Calculated properties

AlH2I on Al/Cu-terminated η2-CuAl(001) (axis setting b < c < a)
functional: rev-vdW-DF2
remark: this method missed its lab check
adsorption energy (negative if bound): -2.21 eV
formation energy (against Al(s), HI(g) and H2(g)): -2.27 eV

N_O near the interface of the SiO2-capped polar faces of GaN, 2.0 Å into a-SiO2 from interface 2, N-face GaN(000-1)/a-SiO2, site bonded to 1 Ga and 1 Si
functional: HISS
remark: one site in one model; the same calculation in HSE06 missed its lab check
effective correlation energy U (charge +1): 0.63 eV
effective correlation energy U (charge 0): 0.62 eV

hydroxylated (101) face of α-cristobalite SiO2 with 4.9 OH nm⁻² present as single silanols, band of the Si-O stretch of OH bonded to Si (mixed with the motion of the slab's own bonds; bend of OH bonded to Si; the higher in wavenumber of 2 such; 2 modes per cell) at the reacting site after the step O-HfBr3* + H2O → O-HfBr2(OH)* + HBr (earlier: HfBr4 binds at O-H and loses Br as HBr), cell area 1.6 nm²
functional: rev-vdW-DF2
remark: the product may have lower forms
mean length of the stretching bonds: 1.644 Å

the reaction CH3CH(CH3)OH* → CH3C(CH3)OH* + H* on Ru(0001) precovered with 1.3 dmbd per nm², 1.59 nm² cell, dmbd: 2,3-dimethylbutadiene
functional: harmonic transition-state theory on r2SCAN+rVV10//rev-vdW-DF2
remark: the same calculation in rev-vdW-DF2 missed its lab check on clean surfaces' barriers; may be too fast, as any rise to the separated fragments isn't counted
log10 of the forward rate constant in s⁻¹ (200 °C): 5.7
log10 of the forward rate constant in s⁻¹ (300 °C): 6.8
log10 of the forward rate constant in s⁻¹ (400 °C): 7.7

wurtzite AlN (P63mc), Li on Al's site next to Ti on Al's site, charge -2, spin 1/2, about Cs symmetry, nucleus: N with 2 Al at 1.82 Å, 1 Ti at 1.86 Å and 1 Li at 2.08 Å, 1.86 Å from the atom with the most spin
functional: r2SCAN on HSE06 geometries
quadrupole coupling eQVzz/h of ¹⁴N: -0.83 MHz
net spin on the atom (in its Voronoi cell): -0.022 electrons

amorphous Ga-Zn oxide (Ga:Zn = 2:1), O atom (bonded to 1 Ga and 2 Zn; 3.52 Å from the defect) at interstitial H (charge -1; as H on metal; nearest metals Zn at 1.6 Å, Ga at 1.8 Å, Ga at 2.9 Å, Zn at 3.1 Å and Zn at 3.2 Å)
functional: r2SCAN
remark: not checked against measurements; a learned potential made the glass; usually not the lowest form at this charge; without the cell's charged background, about 0.2 eV higher per unit of positive charge; with the core hole its sign may differ
initial-state O 1s binding-energy shift (relative to its element's mean in the defect-free film): -1.06 eV
initial-state O 1s binding-energy shift (relative to the same atom without the defect): 0.04 eV

hydroxylated m-HfO2(001) at a bridging OH coverage of 7.6 nm⁻², surface Hf atom (bonded to 6 O, and to O of the adsorbate; 1.1 Å below the adsorbate-free surface's top heavy atom) beside intact adsorbed acetic acid, θ = 0.95 nm⁻²
functional: PBEsol ΔSCF on r2SCAN+rVV10 geometries
remark: its lab check passed, but had no case like this; at best metastable, as a reacted form is lower; less sure for a transition metal in a compound
core-level Hf 4f7/2 binding-energy shift (relative to the substrate's own line): 0.07 eV

reaction AlH(CH3)2* → AlH(CH3)* + CH3* on Al-terminated γ-TiAl(110) precovered with 7.3 I per nm², surface cell area 1.37 nm²
functional: optB88-vdW//rev-vdW-DF2
remark: the same calculation in rev-vdW-DF2 missed its lab check on clean surfaces' barriers; the surface itself rearranges; the layer rearranges into a lower form than its reference; an adsorbed state may be short-lived; the layer has a lower arrangement that the search missed; the barrier may be too high, as the path starts above the reactants' lowest state; counts from the reactant's rearranged layer; the top may be too high, as its layer is in a higher form than the reactant's; the search may have missed a lower arrangement of the layer; may include a further rebuilding of the surface; no saddle was found on the path
energy of the proposed path's top above the adsorbed reactant: 1.46 eV

splitting of SiH3CH3* into CH3* and SiH3* on the silicon-terminated (110) face of Mo3Si already carrying 17.7 adsorbed fluorine atoms per square nanometer, surface cell area 1.35 nm²
functional: r2SCAN+rVV10//rev-vdW-DF2
remark: not checked against measurements; the surface itself rearranges; the layer rearranges into a higher form than its reference, and a lower one may exist
reaction energy (each species adsorbed separately): 3.13 eV

free-standing Hf0.5Zr0.5O2 slab (parent phase: non-polar orthorhombic Pbcn, orientation: (010), cation layers: 6), orientation given in the axes of a 4.9 × 5.7 × 5.2 Å cell, Hf planes alternating with Zr planes, 1 H2O per surface, in-plane cell area 26 Å²
functional: one-shot HSE06 on r2SCAN+rVV10 orbitals and geometries
remark: not checked against measurements; the bare film is only metastable; it may have no barrier to the lower form; sensitive to the arrangement of H; only metastable
change in ionisation energy from the bare film (from the bulk band edge, mean of both faces): -0.59 eV

a-InGaO (In:Ga = 1:5), Ga atom (bonded to 4 O; 3.63 Å from the defect) (the higher in coupling of 2 such) at an O vacancy holding one H (charge -1; as H on metal; the missing O was bonded to 3 Ga; nearest metals Ga at 1.6 Å, Ga at 1.8 Å, Ga at 2.5 Å, Ga at 3.4 Å and Ga at 3.6 Å)
functional: LAK on r2SCAN geometries
remark: such values missed their lab check; a learned potential made the glass; metals trap two of the electrons, and in HSE06 such forms are almost never as stable as charge +1
quadrupole coupling C_Q of ⁷¹Ga: 32.9 MHz

gaseous MoCl4(OEt), name: tetrachloro(ethoxo)molybdenum
functional: G0W0@ωB97X-D3(BJ)//ωB97X-D3(BJ)
remark: not checked against measurements
binding energy of occupied level 19 (counted from the highest, with levels of like energy grouped): 14.9 eV
binding energy of occupied level 20 (counted from the highest, with levels of like energy grouped): 16.2 eV
binding energy of occupied level 21 (counted from the highest, with levels of like energy grouped): 17.5 eV
binding energy of occupied level 22 (counted from the highest, with levels of like energy grouped): 17.7 eV
binding energy of occupied level 23 (counted from the highest, with levels of like energy grouped): 21.7 eV
binding energy of occupied level 24 (counted from the highest, with levels of like energy grouped): 24.4 eV